Within DFT-HSE06, zinc blende AlSb(110) surface (15.2 Å film) is found to have a VBM depth below vacuum of 5.27 eV. In the lab, the (110) surface of AlSb (F-43m) shows an ionisation energy of 5.22 eV (single crystal, (110) face, 2e+17 carriers per cm³, 300 K, p-type, photoemission threshold).